DFT results

Q: What does transition-state theory on r²SCAN+rVV10 with PBEsol's prefactor give for a single Ru adatom on the Cu(111) surface alloy with 25 at.% Mn in the outermost layer (remark: not checked against measurements; functionals disagree on its spin; the added element's arrangement is assumed)?
A: The rate per path of hopping in the easiest direction (25 °C) is 2.6e+06 s⁻¹, the rate per path of hopping in the easiest direction (100 °C) is 3.8e+07 s⁻¹, the rate per path of hopping in the easiest direction (250 °C) is 8.4e+08 s⁻¹ and the rate per path of hopping in the easiest direction (400 °C) is 4.7e+09 s⁻¹.